Simulation summary

formula & symmetry & theory & long-wavelength index of refraction & high-frequency dielectric constant ε$_{∞}$ & real refractive index (589 nm) & Δn (long-wavelength limit) & 589 nm birefringence & energy at which direct absorption first reaches 1 per micrometre [eV] \\
\hline
rubidium neptunium oxide RbNp$_{3}$O$_{9}$ & Pm & r²SCAN shifted to the HSE06 gap & 2.10 & 4.43 & 2.20 & 0.120 & 0.142 & 2.73 \\